Computed values

| Crystal | Symmetry | System | Theory | Remark | Result | measured |
|---|---|---|---|---|---|---|
| chalcopyrite silver gallium sulfide | - | - | hybrid DFT (HSE06) | doubtful: two programs disagree under PBEsol | cell length c 10.45 Å | a = 5.754, c = 10.3 Å (chalcopyrite) |
| C4H4O2 | P-1 | at 2 GPa | rVV10 | doubtful | effective mass of electrons 2.82 mₑ | - |
| Mg3S2Se | R3m | - | DFT (PBEsol) | - | effective mass of electrons 0.23 mₑ | - |
| Co2NiIr2Al5 | P-1 | P-1 order | MACE-MPA-0 (machine-learned potential) | - | incompressibility 203 GPa | - |